Calculated properties

At the HSE06 on r²SCAN+rVV10 geometries level, the (010) 180° DW in polar Pca21-phase HfO2 (-3% a-axis and 0% b-axis strain transverse to the polar axis, tetragonal pattern maintained, polar layers in registry) (remark: not checked against measurements) shows a wall energy of 408.2 mJ/m² and a barrier for the whole wall to move one step (with oxygen staying in its cation tetrahedron) of 35.8 mJ/m².
At the LDA on r²SCAN+rVV10 geometries level, the 180° domain wall on (110) in polar orthorhombic (Pca21) Hf0.5Zr0.5O2 (with the tetragonal pattern kept and the polar layers in register, cations ordered in planes that alternate along a) (remark: not checked against measurements) shows a wall energy of 339.1 mJ/m² and a barrier for the whole wall to move one step (with oxygen staying in its cation tetrahedron) of 73.4 mJ/m².
According to DFT-PBEsol, the head-to-tail 90° domain wall on (011) in polar orthorhombic (Pca21) ZrO2 (a twin that exchanges b and c, by the operation (a,c,-b)) (remark: not checked against measurements) has a wall energy of 502.8 mJ/m², a barrier for the whole wall to move one step (with oxygen staying in its cation tetrahedron) of 94.2 mJ/m² and a change in polarization across the wall (with oxygen staying in its cation tetrahedron) of 77.1 μC/cm².